Simulation summary

monoclinic Na3KS4O10 in No. 6 / GGA-PBEsol (remark: doubtful: the cell and its end members may not have kept one structure) / mixing enthalpy with respect to P21/m K2S2O5 and P21/m Na2S2O5 15.43 meV atom⁻¹